Simulation summary

Formula	System	Functional	Remark	¹¹⁵In nuclear quadrupole coupling constant (C_Q) [MHz]	Quadrupolar asymmetry parameter η_Q
amorphous InGaZnO4 of low density (5.24 g/cm³)	In atom (bonded to 5 O at 2.05 to 2.23 Å), defect-free, quenched sample 2	DFT-r2SCAN	such values missed their lab check, which had only other elements; a learned potential made the glass	241	0.88